CuAu-I ordered In0.5Ga0.5As, beryllium at the gallium position neighboring an arsenic vacancy, In and Ga in alternate (001) planes (the real alloy is mostly random), charge +2, atom: In with 3 As at 2.57 to 2.58 Å, 3.1 Å from the defect
functional: PBEsol ΔSCF on r2SCAN geometries
remark: such values missed their lab check, which had only other elements; one k-point can split like atoms by about 0.3 eV; less sure, as charge may have moved towards the hole
EB(In 3d) − EB(In 3d, perfect crystal): 0.89 eV

amorphous In-Ga-Zn-O (In:Ga:Zn = 2:3:1), In atom (with a share of the trapped electrons; neighbours O at 2.12, 2.25, 2.26 and 2.37 Å; nearest metal Ga at 2.51 Å; 3.59 Å from the defect) at interstitial H (charge -1; as a hydroxyl; nearest metals Zn at 2.3 Å, Zn at 2.4 Å, In at 2.6 Å, Ga at 2.6 Å and Ga at 2.7 Å)
functional: r2SCAN ΔSCF
remark: not checked against measurements; a learned potential made the glass; metals trap two of the electrons, and in HSE06 such forms are almost never as stable as charge +1; includes a lasting rearrangement of the glass; without the cell's charged background, about 0.2 eV higher per unit of positive charge
In 3d chemical shift in binding energy, referenced to the average of all In sites in the defect-free film: -0.34 eV